Simulation summary

## SiH3OC(CF3)(CHC(CF3)(O))* on Ir(211)
rev-vdW-DF2 results
remark: some starts fell apart, so it may be short-lived
longest carbon-fluorine bond length in the adsorbate: 1.37 Å

## β-Si3N4(0001) with 6.0 OH and 6.0 NH per nm², full inhibitor layer of (dimethylamino)trimethylsilane (bound by SiMe3(NMe2) + H* → SiC3H9* + C2H7N), 1.50 nm² cell, 2.0 molecules per nm²
optB88-vdW//r²SCAN+rVV10 results
remark: r2SCAN+rVV10 missed its lab check on layers' densities and losses; the slab has a lower form
mean reaction energy, ΔE_rxn, per molecule: -1.14 eV
ΔE_rxn for re-adsorbing the most weakly bound molecule: -1.32 eV

## pseudomorphic Al0.5Ga0.5N on GaN(0001), mean line of the regular Ga atoms inside the GaN in a stack
PBEsol on HSE06 geometries results
remark: one small model of the interface; the alloy is an ordered stand-in
site-to-site standard deviation of the initial-state Ga 2p binding energy shift: 0.04 eV

## gaseous SeHPh, name: hydrido(phenyl)selenium
ωB97M-V without VV10//ωB97X-D3(BJ) results
permanent electric dipole moment: 0.93 D

## a-InGaZnO4 (cooling rate 3 K/ps), O atom (bonded to 1 In, 1 Ga and 1 Zn; 3.76 Å from the defect) at interstitial H (charge -1; as a hydroxyl; nearest metals Zn at 2.3 Å, Zn at 2.5 Å, In at 2.6 Å, In at 2.6 Å and Ga at 3.0 Å)
r2SCAN results
remark: such values missed their lab check; a learned potential made the glass; it may ionize in a larger cell; metals trap two of the electrons, and in HSE06 such forms are almost never as stable as charge +1
¹⁷O quadrupole coupling constant (C_Q): 4.63 MHz
quadrupolar asymmetry: 0.85

## V_N in the a-ZrO2/TiN(001) stack (two TiN(001) electrodes, O excess of 5.2 nm⁻²), in the electrode's outer plane at interface 1, at a site bonded to 5 Ti, 8.6×10¹³ per cm²
PBEsol results
remark: one site in one model; the defect moves or rebonds away from this site; includes another atom's leaving its site; includes a wider rearrangement of the stack; not checked against measurements
formation energy at the metal gate Fermi level, chemical potential from N2 molecules: -1.10 eV

## gaseous In(SiMe3)Cl2⁻, doublet, anion of: dichloro(trimethylsilyl)indium
ωB97X-D3(BJ) results
zero-point energy: 3.076 eV

## gaseous FeI3, name: iron triiodide
ωB97M-V//ωB97X-D3(BJ) results
ground-state multiplicity: 6

## elementary step Si3H8* → SiH3SiHSiH3* + H* on the Si termination of C54-TiSi2(111) at 8.8 nm⁻² Si precoverage, 1.36 nm² cell
rev-vdW-DF2 results
remark: not checked against measurements
reaction energy E_rxn, non-interacting separate adsorbates: -0.71 eV

## N dangling bond (backed by two Al and one Ga) with added H near the interface of SiO2 on the polar faces of Al0.25Ga0.75N, 1.0 Å into the Al0.25Ga0.75N from interface 2, the N face, (000-1), of Al0.25Ga0.75N against SiO2
HISS results
remark: one site in one model; a lower structure may be missing; not checked against measurements
E_pass (vs. H2 molecules, EF at Al0.25Ga0.75N midgap, exothermic if negative): -2.53 eV

## amorphous phase of In-Ga-Zn-O with 2:1:1 cation stoichiometry, In atom (neighbours O at 2.06, 2.12, 2.16, 2.18 and 2.29 Å; nearest metal In at 3.07 Å; 2.04 Å from the defect) with the most spin in its sphere at an O vacancy (charge +1; the missing O was bonded to 3 In and 1 Zn; nearest metals In at 2.0 Å, Zn at 2.1 Å, In at 2.3 Å, In at 2.3 Å and In at 3.7 Å)
HSE06 on r²SCAN geometries results
remark: a learned potential made the glass; it may ionize in a larger cell; this form is never the stable one in HSE06
s-projected atomic spin population (PAW sphere): 0.052 electrons
np↑ − np↓ within the atomic PAW sphere: 0.032 electrons
spin-up minus spin-down d occupation in the atom's PAW sphere: 0.008 electrons

## gaseous ReO3(NH2), name: amidotrioxorhenium
ωB97X-D3(BJ) results
zero-point energy: 0.960 eV
ω_min (harmonic): 104 cm^-1
maximum harmonic wavenumber ν̃_max: 3708 cm^-1

## Cl in place of one Co atom 1.9 Å below the Co/Si-terminated CoSi2(110) surface
r²SCAN+rVV10 on rescaled rev-vdW-DF2 geometries results
remark: the same calculation in rev-vdW-DF2 missed its lab check on pure metals; metastable, as the impurity lies over 1 eV lower away from the site
energy to replace cobalt with chlorine, using ferromagnetic solid cobalt and gas-phase HCl minus ½ H2 as reservoirs: 3.77 eV
ΔE_seg (this site minus the equivalent site at 3.8 Å depth): -0.13 eV

## C5H5 adsorbate layer on the tungsten (110) surface, 1.78 nm² cell
r²SCAN+rVV10//rev-vdW-DF2 results
remark: not checked against measurements; a forced packing, past saturation
ΔEf per adsorbate at 4.5 nm^-2 vs. CH4(g) and H2(g), mean: 5.00 eV

## the aqueous conversion of [Ga(C3H7NO2)(OH)(H2O)4]²⁺ (octahedral, singlet, ligand bound by 1 carboxyl O, protonated at amine N) to [Ga(C3H7NO2)(OH)(H2O)3]²⁺ (octahedral, singlet, ligand bound by 2 carboxyl O, protonated at amine N), balanced by liquid water; ligand, in any protonation state: β-alaninate
LC-ωPBE-D3(BJ)/SMD//B3LYP-D4 with no outer waters results
remark: not checked against measurements
standard free energy change ΔG° at 25 °C: -0.1 kJ/mol

## OH-terminated amorphous SiO2 (4.1 OH nm⁻²), reaction [C2F3O2]* + Mo(CO)6 → [C2F3O2]Mo(CO)5* + CO at a full inhibitor layer of CF3COOH (bound by CF3COOH + OH* → C2O2F3* + H2O; 3.4 per nm²), less one molecule per cell,, 1.45 nm² cell, gas at 10 Pa
transition-state theory on HSE06-D3(BJ)//r²SCAN+rVV10 results
remark: not checked against measurements; an unconfirmed saddle; one patch of a glass that a learned potential made; the separated products may be too high; the slab has a lower form; with estimated vibrations
log10 of the net rate per site in s⁻¹ at 150 °C, ignoring competing reactions: -10.6
log10 of the net rate per site in s⁻¹ at 250 °C, ignoring competing reactions: -8.5
log10 of the net rate per site in s⁻¹ at 350 °C, ignoring competing reactions: -7.0

## gas-phase dissociation MoCp2(NH2)2⁺ (rearranged) → MoCp(NH2)2 + Cp⁺
ωB97M-V//ωB97X-D3(BJ) results
remark: not checked against measurements; a ground state's spin is unsure
ΔE of dissociation at 0 K: 4.70 eV

## gas-phase reaction MnCl(CO)5 → Mn(CO)5 + Cl
a collision-limit estimate on PBE0-D3(BJ) results
remark: not checked against measurements
upper-bound log10 k(p→∞) at 200 °C, with k in s⁻¹: -15.8
upper-bound log10 k(p→∞) at 300 °C, with k in s⁻¹: -10.0
upper-bound log10 k(p→∞) at 400 °C, with k in s⁻¹: -6.0

## 6.25 cat.% Al + 6.25 cat.% Gd co-doped tetragonal ZrO2 (P42/nmc) with compensating O vacancies on 3.12% of O sites, stress-free, one quasi-random Zr28Al2Gd2O62 cell
LDA results
remark: the same calculation in r2SCAN+rVV10 missed its lab check; a more distorted form of the stress-free polar phase is lower
energy referenced to the polar Pca21 structure: -80.5 meV per formula unit

## otherwise Br-covered Si(001) with a (2×1) reconstruction, reaction GeH4(g) → GeH3* + H* (dissociative adsorption) at the two atoms of one dimer (bare Si and bare Si), 2.36 nm² cell
r²SCAN+rVV10 results
remark: this method missed its lab check on barriers
surface reaction barrier from the adsorbed reactant, E_act: 0.25 eV
ETS − E(separated reactants): -0.35 eV
reverse barrier: 2.14 eV

## a single Cu adatom at a close-packed step, with Ta in every second site of its edge, of Cu(100)
transition-state theory on PBEsol results
remark: the same calculation in r2SCAN+rVV10 missed its lab check on barriers; the added element's arrangement is assumed
per-path rate constant for interlayer hopping down the step at 25 °C: 15 s⁻¹
per-path rate constant for interlayer hopping down the step at 100 °C: 2900 s⁻¹
per-path rate constant for interlayer hopping down the step at 250 °C: 1.2e+06 s⁻¹
per-path rate constant for interlayer hopping down the step at 400 °C: 3.4e+07 s⁻¹

## amorphous In-Ga mixed oxide with a molar In-to-Ga ratio of 3:1, O atom (bonded to 4 In; 2.47 Å from the defect) at interstitial H (charge +1; as a hydroxyl; nearest metals In at 2.7 Å, In at 2.8 Å, In at 2.8 Å, In at 3.0 Å and In at 3.0 Å)
LAK on r²SCAN geometries results
remark: such values missed their lab check; a learned potential made the glass; includes a lasting rearrangement of the glass
¹⁷O quadrupole coupling constant (C_Q): 2.52 MHz

## aqueous cleavage of the Ge-Si bond of Ge(OSiH3)3-SiH3 (a cluster model of SiGe under its native oxide) by F⁻, 3 further explicit waters, etchant at 1 mol/L, associative path
PBE0-D3(BJ)/SMD//B3LYP-D4 results
remark: this method missed its lab check
ΔGRC relative to isolated reactants (T = 25 °C): 35.3 kJ/mol
free energy ΔG of the reaction intermediate referenced to infinitely separated reactants (adduct, 25 °C): 19.8 kJ/mol
Gibbs energy of the second transition state relative to the separated reactants (Ge-O forms, Ge-Si breaks and H transfer, 25 °C): 165.4 kJ/mol
ΔG(separated reactants → product complex) at 25 °C: 8.5 kJ/mol

## polar orthorhombic (Pca21) HfO2 with uncompensated vacancies on 1.56% of the O sites, (111) film at +2% biaxial strain, Hf32O63 cell, lowest unconstrained path found for polarization reversal in 32 formula units
HSE06 on r²SCAN+rVV10 geometries results
remark: not checked against measurements; the saddle is unconfirmed; may be too low; a path that begins at a vacancy wasn't tried
energy barrier to polarisation reversal, ΔEb: 34.9 meV per formula unit

## gas-phase reaction IrCp(C2H4)2 + NH3 → Ir(NH2)(C2H4)2 + CpH
CCSD(T)//PBE0-D3(BJ) results
remark: not checked against measurements
ΔH_rxn at 298 K: 221.4 kJ/mol

## B-doped wurtzite Ga0.75Sc0.25N with B on 2.08% of cation sites, stress-free, one quasi-random Ga35Sc12BN48 cell, single domain
r2SCAN results
remark: the same calculation in r2SCAN+rVV10 missed its lab check
d33: 8.3 pm/V
d31: -3.3 pm/V
d15: -2.7 pm/V
effective d33,f of a film clamped by its substrate, along c: 5.33 pm/V

## GaN (wurtzite), Si content 18.8% of cation sites, compensating cation vacancies 6.25% of cation sites, stress-free, one quasi-random Ga36Si9N48 cell
PBEsol results
remark: the same calculation in r2SCAN+rVV10 missed its lab check
optical dielectric constant normal to the c-axis: 5.47
ion-clamped dielectric constant parallel to c: 5.63

## wurtzite gallium nitride, Sr_Ga, net spin 1 μB at charge 0 and 0 μB at charge -1
DD-r²SCAN results
ΔQ in the one-dimensional configuration coordinate diagram (0/-1): 2.39 amu^½ Å
largest atom displacement on changing charge state, 0/-1: 0.15 Å

## PtBaP (P2_13), r2SCAN structure
PBEsol + Boltzmann transport with a constant mean free path results
remark: the same calculation in r2SCAN missed its lab check; the mean Hall coefficient's sign depends on the scattering that is assumed
ordinary RH at 295 K (low-field limit, negative if electron-like): 20.3 ×10⁻¹⁰ m³/C

## 4H-silicon carbide (P6_3mc), F_C, on the quasi-cubic site of C, net spin 0 μB at charge +1 and 1 μB at charge 0
DD-r²SCAN results
ΔQ in the one-dimensional configuration coordinate diagram (+1/0): 2.04 amu^½ Å
largest atom displacement on changing charge state, +1/0: 0.31 Å

## gaseous InMe(OAc)⁻, singlet, anion of: (acetato)(methyl)indium
ωB97X-D3(BJ) results
In partial atomic charge (Hirshfeld): 0.01 e
charge on the methyl ligand from Hirshfeld population analysis: -0.39 e
Hirshfeld charge on the acetato ligand: -0.61 e

## the gas-phase dissociative ionization e⁻ + P(NMe2)3 → P(NMe2)2 + NMe2⁺ + 2 e⁻
B2GP-PLYP-D3(BJ)//ωB97X-D3(BJ) results
remark: not checked against measurements; a ground state's spin is unsure; the ion is taken intact, though it has a lower isomer
thermochemical threshold Eth(0 K): 11.72 eV